r2SCAN run on NbCoAs (Pnma), dilute Sn solute (remark: it replaces As) finished: ΔH_sol at saturation = 1.12 eV, volume change = 7.9 Å³ per solute atom
r2SCAN run on Co₄Pt₅ (I4/mmm), Ni as a dilute alloying solute (remark: it replaces Co) finished: ΔH_sol at saturation = -0.10 eV, volume change = 0.9 Å³ per solute atom, μ_solute = 0.9 μ_B
r²SCAN+rVV10 run on ordered InSb₀.₇₅As₀.₂₅ (P4̄3m), Cu as a dilute alloying solute (remark: it replaces In) finished: ΔH_sol at saturation = 1.12 eV, volume change = -24.3 Å³ per solute atom
r2SCAN run on B2 FeCo (Pm3̄m), Te as a dilute alloying solute (remark: it replaces Fe) finished: ΔH_sol at saturation = 1.89 eV, volume change = 8.9 Å³ per solute atom
r2SCAN run on CaPt2 (P63/mmc), dilute Mg solute (remark: it replaces Pt) finished: ΔH_sol at saturation = 0.19 eV, volume change = 2.7 Å³ per solute atom
r2SCAN run on Cr₃Ge (Pm3̄n), Ru as a dilute alloying solute (remark: it replaces Cr) finished: ΔH_sol at saturation = 0.50 eV, volume change = 7.2 Å³ per solute atom
r2SCAN run on Mo2N (I41/amd), dilute Si solute (remark: it replaces Mo) finished: ΔH_sol at saturation = 2.48 eV, volume change = -1.7 Å³ per solute atom
r2SCAN run on C49 HfSi2 (Cmcm), dilute B solute on Si's site finished: ΔH_sol at saturation = 0.80 eV, volume change = -8.2 Å³ per solute atom
r2SCAN run on C1b MnAuSb, Si as a dilute alloying solute (remark: it replaces Sb) finished: ΔH_sol at saturation = 0.25 eV, volume change = -11.8 Å³ per solute atom
r2SCAN run on Ba2In (Pnma), dilute Cu solute (remark: it replaces In) finished: ΔH_sol at saturation = 0.41 eV, volume change = -6.7 Å³ per solute atom
r2SCAN run on niobium monoarsenide (I4₁md), Hf as a dilute alloying solute (remark: it replaces Nb) finished: ΔH_sol at saturation = 0.32 eV, volume change = 4.0 Å³ per solute atom
r2SCAN run on Ba₂Ir₃O₉ (I23), Al as a dilute alloying solute (remark: it replaces Ir) finished: ΔH_sol at saturation = 1.27 eV, volume change = -4.0 Å³ per solute atom
r2SCAN run on delta-hafnium(III) nitride, Si as a dilute alloying solute (remark: it replaces N) finished: ΔH_sol at saturation = 3.81 eV, volume change = 13.8 Å³ per solute atom
r²SCAN+rVV10 run on In₃Te (Imma), Mn as a dilute alloying solute (remark: it replaces In) finished: ΔH_sol at saturation = 0.56 eV, volume change = -9.6 Å³ per solute atom, μ_solute = 4.2 μ_B
r2SCAN run on Zr3RuO (Cmcm), dilute Al solute (remark: it replaces Ru) finished: ΔH_sol at saturation = 0.25 eV, volume change = 2.1 Å³ per solute atom
r2SCAN run on TiSi2-type titanium digermanide, Ta as a dilute alloying solute (remark: it replaces Ti) finished: ΔH_sol at saturation = 0.12 eV, volume change = 0.4 Å³ per solute atom